At the AM05 level, Cd4Al6O12S (space group No. 217) shows an effective mass of electrons of 0.36 m₀.